First-principles data

| compound | symmetry | case | functional | volume per atom [Å^3/atom] |
|---|---|---|---|---|
| Pt3TeS3Se2 | P3m1, trigonal | under biaxial strain of -2% in the (0001) plane | rev-vdW-DF2 | 19.8 |